Calculated properties

Task: estimate the sX-LDA result for a (11-20)-oriented La2 Lu1 O6 Sc1 surface (P3m1, no. 156) (film 5.6 angstroms in thickness).
Answer: E_vac − E_CBM 1.41 eV